formula  space group  system  functional  remark  result
Me-amd* + O* → CH₃NC(CH₃)NCH₂* + OH* on Co(0001)  -  Me-amd: N,N'-dimethylacetamidinate  harmonic transition-state theory on RPBE//rev-vdW-DF2  -  200 °C forward rate constant per site at unit coverages, log10(k/s⁻¹) 0.5; 300 °C forward rate constant per site at unit coverages, log10(k/s⁻¹) 2.7; 400 °C forward rate constant per site at unit coverages, log10(k/s⁻¹) 4.3; log₁₀(k_−1/s⁻¹), reverse step, per site with θ = 1 for each reacting adsorbate, T = 300 °C 4.7
α-cristobalite SiO2(101) with 4.9 NH2 per nm²  -  C atom (in C6H18N3Zr; bonded to 3 H and N; one of 6 alike) of the adsorbed product of the step N-H* + Zr(NMe2)4 → N-Zr(NMe2)3* + HNMe2, coverage 0.61 per nm²  PBEsol ΔSCF on r2SCAN+rVV10 geometries  its lab check passed, but had no case like this; one of several forms of this termination; the surface is metastable, as it has a lower form; the product may have lower forms  C 1s core-level binding energy (CLBE, from the surface's pre-adsorption vacuum level, aligned to one measured peak) 289.70 eV
Co atom dissolved interstitially in amorphous GeSe  -  E_F = E_g/2 above the VBM  r2SCAN+rVV10 on r2SCAN geometries  not checked against measurements; a learned potential made the glass; an electronic state is unsure  minimum-energy charge state q 0.00 e
amorphous In-Zn-O with In:Zn = 1:3  -  O atom (bonded to 4 Zn; 3.45 Å from the defect) at an O vacancy (charge +2; the missing O was bonded to 1 In and 3 Zn; nearest metals Zn at 2.1 Å, Zn at 2.1 Å, In at 2.5 Å, Zn at 2.8 Å and In at 3.3 Å)  r²SCAN  such values missed their lab check; a learned potential made the glass  NQCC C_Q for ¹⁷O -1.80 MHz; EFG asymmetry parameter η 0.79
the reaction H2* → 2 H* on Ru(10-15) precovered with 2.4 PhEt per nm²  -  1.69 nm² cell, PhEt: ethylbenzene  rev-vdW-DF2  not checked against measurements; an adsorbed state may be short-lived; it may split as it lands  reaction energy with each species adsorbed separately -1.26 eV
clean monoclinic HfO₂(001) slab  -  Mo atom (in F4Mo; bonded to 4 F, and to 2 O of the surface) of reacted MoF6 (split into F4Mo (on Hf and O) and 2 × F (on Hf)), θ = 0.95 nm⁻²  r2SCAN ΔSCF on r2SCAN+rVV10 geometries  not checked against measurements; the surface is metastable, as it has a lower form; other products may be lower; less sure, as electrons probably drifted into a level that the hole pulls down; less sure for a transition metal in a compound  ΔE_B(Mo 3d5/2) relative to Mo bound to 6 F in MoF₆(g) -3.61 eV; Mo 3d5/2 core-level shift minus its initial-state part, relative to Mo bonded to 6 F in gas-phase MoF₆ -2.27 eV
Nb(110) slab, initially bare, with I surface coverage of 3.3 atoms per square nanometre  -  periodic surface cell, 0.92 nm² in area  r2SCAN+rVV10  this method missed its lab check on level shifts  WF 4.01 eV; work function change relative to the unmodified surface -0.68 eV
sinoite (Si₂N₂O)  -  N–H complex (N_O–Hᵢ), lowest-energy configuration for each charge state  HSE  not checked against measurements  change in defect formation energy at -1.5% volumetric strain under hydrostatic deformation, charge state 0 9 meV; change in defect formation energy at +1.5% volumetric strain under hydrostatic deformation, charge state 0 -12 meV; formation enthalpy change of the defect in charge state 0 with -2% equibiaxial strain in the (001) plane 62 meV; formation enthalpy change of the defect in charge state 0 with +2% equibiaxial strain in the (001) plane -92 meV; ΔE_f (q = 0) at -1% strain under uniaxial stress along [100] 39 meV; ΔE_f (q = 0) at +1% strain under uniaxial stress along [100] -39 meV
a free-standing (101) film of 6 cation layers cut from anatase (I41/amd) TiO2  -  2×1 cell, bare, doped with 1 Zr for Ti per 39 Å² cell, dopants in the second cation layer  one-shot HSE06 on r2SCAN+rVV10 orbitals and geometries  not checked against measurements; the k-mesh can miss a band edge  ionization potential (IP) at the face nearest the dopants 8.46 eV; ionization potential on the side away from the dopants 8.38 eV
C on O's site with added H near the interface of amorphous Al2O3 on β-Ga2O3(-201)  -  0.8 Å on the β-Ga₂O₃ side of interface 1  HISS  one site in one model; the passivant doesn't stay bonded at the defect; the defect moves or rebonds away from this site; includes a wider rearrangement of the stack; an unsure charge correction; the same calculation in HSE06 missed its lab check  (+7/+5) trap energy level above the β-Ga₂O₃ valence band (E_T − E_V) 3.19 eV
Zr  P63/mmc  dissolved Y  RPBE on r2SCAN geometries  the same calculation in r2SCAN missed its lab check on differences between solutes  equilibrium vacancy-mechanism diffusion activation energy Q, measured from its lowest-energy site 2.59 eV
amorphous HfO2 between Ti3AlC(001) electrodes  -  O atom (bonded to 1 Ti at 2.01 Å and 2 Hf at 2.02 to 2.16 Å; 2.8 Å from the defect's centre; 2.2 Å into the amorphous HfO2 from the electrode's outer plane) at C on O's site (0.4 Å outside the electrode's outer plane) in a stack  PBEsol ΔSCF on r2SCAN geometries  atoms' shifts narrowly missed their lab check; one small model of the interface; includes a wider rearrangement of the stack; atoms move off their sites; the stack's own moments are left out; the shift's zero is unsure by a few tenths of an eV  O 1s binding energy shift with respect to the average in defect-free amorphous HfO₂ at 3–5.5 Å from the metal -0.58 eV; initial-state term of ΔE_B(O 1s) relative to the mean E_B at 3–5.5 Å from the metal in defect-free amorphous HfO₂ -0.19 eV; core-hole screening contribution to the O 1s binding energy shift, referenced to the average over sites 3–5.5 Å from the metal in defect-free a-HfO₂ -0.39 eV
near-interfacial oxygen vacancy in the GeO₂/Ge(111) system  -  a-GeO₂ side, 1.4 Å from interface 1, site with 2 Ge nearest neighbors  HISS  one site in one model; one charge is only metastable; the same calculation in HSE06 missed its lab check  ε(+2/0) − E_VBM, Ge -0.74 eV
interstitial H close to the interface of a nitrided SiO₂ layer on 4H-SiC(11-20)  -  amorphous SiO₂ layer, 4.9 Å away from interface 2, bonded to 1 oxygen when the charge is +1 and to 1 silicon when it is -1  HISS  one site in one model; a metastable level in HSE06; its depth differs with its charge; the same calculation in HSE06 missed its lab check  E_t − E_v (0/-1), 4H-SiC 2.04 eV
3C-SiC  -  Mn-for-Si substitution, q = +1, 2 unpaired spins  r2SCAN + T-matrix  not checked against measurements; the defect's scattering is probably a little low; a charged defect's resonance can depend on the cell's size; leaves out scattering by the defect's spin or reorientation  lowest resonant phonon-scattering frequency, sharp or broad, from the scattering phase shifts 7.2 THz
vacuum-separated Hf₀.₅Zr₀.₅O₂ (011) slab containing 8 cation planes and constructed from the non-centrosymmetric orthorhombic structure (space group Pca2_1)  -  [001] polar axis, Hf and Zr on alternating atomic planes, NH₃ adsorbed on both surfaces at 3 per 37 Å² each  one-shot HSE06 on r2SCAN+rVV10 orbitals and geometries  not checked against measurements; the bare film is only metastable; it may have no barrier to the lower form; some molecules are loosely bound and turn easily; sensitive to the arrangement of H; only metastable  ionisation potential shift relative to the clean slab (measured from the bulk valence band maximum, averaged over the two faces) -0.96 eV
wz-GaN:Li,Ta with 4.17% Li and 4.17% Ta as percentages of all cation sites  -  σ = 0, single SQS configuration, Ga₄₄Li₂Ta₂N₄₈  r2SCAN+rVV10  -  crystallographic density 6.230 g/cm3; effective polar phonon frequency perpendicular to c 539 cm-1; effective frequency of polar phonons polarised along c 509 cm-1
hydroxylated (0001) surface of α-Al₂O₃ with a bridging OH density of 15.3 nm⁻²  -  surface O atom (bonded to 2 Al, and to Zr of the adsorbate; accepting an H bond from O; level with the adsorbate-free surface's top heavy atom) beside the adsorbed product of the step O-H* + Zr(NEtMe)4 → O-Zr(NEtMe)3* + HNEtMe, θ = 0.73 nm⁻²  HSE06 ΔSCF on r2SCAN+rVV10 geometries  its lab check passed, but had no case like this; the product may have lower forms  O 1s core-level binding energy (CLBE, from the surface's pre-adsorption vacuum level, aligned to one measured peak) 533.29 eV; oxygen 1s core-electron binding energy shift (ΔCEBE) from the same level in the substrate -0.86 eV
amorphous Ga-Zn oxide (Ga:Zn = 1:2)  -  Zn atom (with a share of the trapped electrons; neighbours O at 1.97, 2.02 and 2.18 Å; nearest metal Zn at 2.45 Å; 1.6 Å from the defect) at an O vacancy with one H 3.9 Å away (charge -1; as H on metal; the missing O was bonded to 1 Ga and 3 Zn; the metals nearest to the vacant site are Zn at 1.5 Å, Zn at 1.6 Å, Zn at 1.8 Å, Zn at 2.0 Å and Zn at 3.3 Å)  r2SCAN ΔSCF  not checked against measurements; a learned potential made the glass; metals trap two of the electrons, and in HSE06 such forms are almost never as stable as charge +1; without the cell's charged background, about 0.2 eV higher per unit of positive charge  ΔBE(Zn 2p) relative to the Zn mean in the defect-free film 0.25 eV
1H-WS₂ monolayer (free-standing) with two nearest-possible S vacancies on opposite faces, plus one N atom  -  -  rev-vdW-DF2 on r2SCAN+rVV10 geometries  r2SCAN+rVV10 missed the one such barrier measured; bonds of the sheet break open; only between two bound sites, not for getting free; leaving the opening costs more; partly strain, at r2SCAN+rVV10's lattice constant  permeation barrier across the sheet relative to the landing site 0.37 eV
oxidation of the Ge-Si bond in the SiGe cluster model Ge(OH)₂F-SiH₃ by aqueous peracetic acid  -  stepwise oxidative pathway, 1 M etchant, 3 added explicit waters  LC-ωPBE-D3(BJ)/SMD//B3LYP-D4  this method missed its lab check; the change with temperature is unreliable; ωB97M-V's barriers for Ge and SiGe are far above those from measured etch rates  log10 k (Eyring, per bond, k in s⁻¹, 80 °C, 1 M etchant) -0.3
GeH₄ + Al(CH₃)₂Cl → GeH₃Cl + AlH(CH₃)₂ (gas-phase ligand exchange)  -  -  ωB97M-V//ωB97X-D3(BJ)  not checked against measurements  ΔH_r(T = 298 K) 106.9 kJ mol⁻¹; reaction free energy ΔG at 100 °C and 1 bar 101.4 kJ mol⁻¹; reaction free energy ΔG at 200 °C and 1 bar 99.9 kJ mol⁻¹; reaction free energy ΔG at 300 °C and 1 bar 98.2 kJ mol⁻¹; reaction free energy ΔG at 400 °C and 1 bar 96.6 kJ mol⁻¹
stack of two α-In₂Se₃-type In₂S₃ quintuple layers in the AcBbA BcCaB configuration with their tetrahedrally coordinated sides toward the van der Waals gap  -  +2% equibiaxial strain, bottom-up stacking notation, uppercase anions  optB86b-vdW  not checked against measurements; a layer's own planes slip at some shifts, so it may keep its form only by symmetry  computed bandgap 0.9 eV
amorphous mixed oxide of indium, gallium and zinc in the atomic proportions 1:3:6  -  O atom (neighbours Ga at 1.85 Å (which has 4 O), Zn at 2.01 Å (3 O), Zn at 2.07 Å (5 O), Ga at 2.13 Å (5 O); 2.76 Å from the defect) at an O vacancy (charge 0; the missing O was bonded to 1 Ga and 3 Zn; nearest metals Zn at 1.7 Å, Zn at 1.7 Å, Zn at 1.9 Å, Ga at 2.1 Å and Ga at 3.3 Å)  r²SCAN  such values missed their lab check; a learned potential made the glass  NQCC C_Q for ¹⁷O -2.84 MHz; EFG asymmetry parameter η 0.40
Si-Si bond breaking in SiHF-Si by F⁻/NH₄⁺ in water, edge site, ten-atom Si cage with H termination, (100)-face cluster model  -  3 additional explicit water molecules, 1 M preassociated etchant, alternative associative pathway, not the lowest path found  ωB97M-V/C-PCM//B3LYP-D4  this method missed its lab check; rough, as a constrained structure stands in for a saddle  Gibbs free energy of activation ΔG‡ at 25 °C for the greatest climb from the reactants or any previously reached minimum 60.2 kJ mol⁻¹
HCOO on the methylcyclopentadienyl-modified Ir(211) slab (initial MeCp surface density 1.6 per nm²)  -  slab area 1.82 × 10⁻¹⁴ cm² per cell  rev-vdW-DF2  -  nearest surface Ir distance from adsorbate O 2.09 Å; intramolecular O–C bond length of the adsorbed species 1.27 Å; intramolecular C–H bond length of the adsorbed species 1.10 Å
amorphous In-Ga oxide (In:Ga = 2:1)  -  In atom (neighbours O at 2.08, 2.10, 2.20 and 2.25 Å; H at 1.79 Å; nearest metal In at 3.17 Å; 1.79 Å from the defect) at interstitial H (charge -1; as H on metal; nearest metals In at 1.8 Å, In at 2.3 Å, Ga at 2.5 Å, In at 3.2 Å and Ga at 3.5 Å)  r²SCAN  not checked against measurements; a learned potential made the glass; usually not the lowest form at this charge; without the cell's charged background, about 0.2 eV higher per unit of positive charge; with the core hole its sign may differ  In 1s binding energy shift in the initial-state approximation, relative to the In mean in the pristine film -0.41 eV; initial-state ΔBE(In 1s) vs. the same atom without the defect -0.43 eV
bare TiN(100)  -  surface Ti atom (bonded to 5 N, and to Cl of the adsorbate; 0.1 Å below the adsorbate-free surface's top heavy atom; one of 3 alike) beside intact adsorbed SiMeCl3, coverage 0.86 per nm²  r2SCAN+rVV10  at best metastable, as a reacted form is lower  minimum Ti–N bond length 2.01 Å; longest Ti–N bond length 2.27 Å; titanium–chlorine bond distance to the adsorbate 2.52 Å
gaseous Mg(EtCp)  -  name: (ethylcyclopentadienyl)magnesium  binary-encounter-Bethe (BEB) theory on G0W0 levels//ωB97X-D3(BJ)  not checked against measurements  total electron impact ionisation cross-section at 50 eV 20.8 Å²; total electron impact ionisation cross-section at 70 eV 21.3 Å²; total electron impact ionisation cross-section at 100 eV 20.2 Å²; total electron impact ionisation cross-section at 200 eV 15.5 Å²; total electron impact ionisation cross-section at 500 eV 8.87 Å²; total electron impact ionisation cross-section at 1000 eV 5.32 Å²
amorphous In-Ga-Zn oxide (In:Ga:Zn = 1:4:1)  -  O atom (of a hydroxyl; neighbours Ga at 2.08 Å (which has 5 O), Ga at 2.12 Å (5 O), In at 2.28 Å (3 O); H at 0.974 Å; 0.97 Å from the defect) at interstitial H (charge -1; as a hydroxyl; nearest metals Ga at 2.4 Å, Ga at 2.5 Å, In at 2.5 Å, Ga at 3.3 Å and Ga at 3.5 Å)  HSE06 on r2SCAN geometries  such values missed their lab check; a learned potential made the glass; the structure isn't a minimum in HSE06; metals trap two of the electrons, and in HSE06 such forms are almost never as stable as charge +1; includes a lasting rearrangement of the glass  NQCC C_Q for ¹⁷O -6.46 MHz; EFG asymmetry parameter η 0.15
AlAs (F-43m) with 6.25% of the Al atoms replaced by Cd (1.4×10²¹ cm⁻³)  -  neutral dopants in a periodic supercell, undoped r2SCAN lattice parameters, without SOC  r²SCAN  not checked against measurements  free holes per dopant 1
monoclinic ZrO₂  P2₁/c  Ga–Ga complex (Ga_Zr–Ga_Zr), charge -1, spin 1/2, about C1 symmetry, nucleus: Ga with 6 O at 1.93 to 2.07 Å, part of the defect, 1.98 Å from the atom with the most spin  DD-PBE0 on HSE06 geometries  this charge is never the stable one  e²qQ/h for ⁶⁹Ga 15.5 MHz; N↑ − N↓ in the atom's Voronoi cell -0.008 electrons